{"formula": "Ag2Al2Se3S", "sg": "C2", "xc": "HSE06", "θD from elastic constants [K]": 240.6}
{"formula": "Y3GeTe2", "sg": "C2/m", "xc": "PBEsol", "θD from elastic constants [K]": 284.3}
{"formula": "tetragonal Cd1 Pb4 S5", "sg": "I4, tetragonal", "xc": "PBEsol", "θD from elastic constants [K]": 216.9}
{"formula": "orthorhombic Mo1 Pd5", "sg": "Cmmm, orthorhombic", "xc": "PBEsol", "θD from elastic constants [K]": 376.6}
{"formula": "Hf4Fe2PdPtSb4", "sg": "I-4", "xc": "HSE06", "θD from elastic constants [K]": 321.7}
{"formula": "monoclinic Ag1 Au2 Rb1 Se2", "sg": "C2/m, monoclinic", "xc": "HSE06", "θD from elastic constants [K]": 89.52}
{"formula": "orthorhombic Hf2 N5 Nb1 Zr2", "sg": "Imm2, orthorhombic", "xc": "r2SCAN", "θD from elastic constants [K]": 573.8}
{"formula": "ScPt2Ge", "sg": "Cmcm", "xc": "PET-OMAD-S (machine-learned potential)", "θD from elastic constants [K]": 300.0}
{"formula": "orthorhombic Cs1 F8 Rb3", "sg": "Immm, orthorhombic", "xc": "r2SCAN", "θD from elastic constants [K]": 221.9}
{"formula": "Sc2SnN", "sg": "R-3m", "xc": "PBEsol", "θD from elastic constants [K]": 472.7}
{"formula": "CsRbInBr5", "sg": "Pmmm", "xc": "PBEsol+D3", "θD from elastic constants [K]": 124.4}
{"formula": "Ca12SnSi3O4", "sg": "Pm", "xc": "MACE-MPA-0 (machine-learned potential)", "remark": "doubtful", "θD from elastic constants [K]": 459.9}